Within r2SCAN, MoGe2 [Pnma] is found to have a N(E) within ~0.4 eV of EF of 0.139 states/eV per atom, a GH of 125.0 GPa, a Young's modulus (Voigt–Reuss–Hill average) of 302.0 GPa, a Poisson's ratio (Voigt–Reuss–Hill average) of 0.208, a longitudinal acoustic velocity (polycrystalline average) of 6.313 km/s and a transverse elastic wave velocity in the polycrystal of 3.835 km/s.